compound	space group	case	functional	result	measured
MnS2	P-3m1	+3.6% biaxial strain in the (0001) plane	MVS	density of states within about 0.2 eV of the Fermi level 0.210 states/eV per atom; mean Fermi velocity 4.107 10⁵ m/s; spin polarisation near the Fermi level 84.12 %; largest spin moment on one atom 3.427 μB	unstrained MnS2 (pyrite, Pa-3): ordered moment 5 μB (for Mn)
Zr<sub>2</sub>TaMn<sub>3</sub>	P4/mmm, #123	uniaxial strain ∥ [001]: +0.8%	PBEsol	density of states within about 0.2 eV of the Fermi level 0.989 states/eV per atom; largest spin moment on one atom 0.000 μB; energy relative to the unstrained cell 0.935 meV/atom; uniaxial stress, positive in tension 2.293 GPa	-
Co4PdPt	Cm	on the lattice of Co4PdNi	r2SCAN	density of states within about 0.2 eV of the Fermi level 0.767 states/eV per atom; spin polarisation near the Fermi level -68.10 %; largest spin moment on one atom 1.971 μB	-
MoAg<sub>2</sub>	Cmcm, #63	-	r2SCAN	density of states within about 0.2 eV of the Fermi level 0.846 states/eV per atom	-
Mn<sub>2</sub>B	I4/mcm, #140	uniaxial [100] strain of +3%, laterally clamped	r2SCAN	density of states within about 0.2 eV of the Fermi level 0.802 states/eV per atom; energy relative to the unstrained cell 12.72 meV/atom; uniaxial stress, positive in tension 15.69 GPa	-
Mn3Ga2Si	Cmmm	-	PBEsol	density of states within about 0.2 eV of the Fermi level 0.562 states/eV per atom; spin polarisation near the Fermi level -38.95 %; shear modulus (Hill average) 75.51 GPa; Young's modulus (Hill average) 196.7 GPa; largest spin moment on one atom 2.180 μB; Poisson's ratio (Hill average) 0.302	-
RhAs	P6<sub>3</sub>/mmc, #194	at the lattice parameters of CoAs	PBEsol	density of states within about 0.2 eV of the Fermi level 0.430 states/eV per atom; mean Fermi velocity 7.548 10⁵ m/s	-
Mo<sub>2</sub>NiPt	Pmm2, #25	at a pressure of 6 GPa	r2SCAN	density of states within about 0.2 eV of the Fermi level 0.749 states/eV per atom; mean Fermi velocity 3.541 10⁵ m/s	-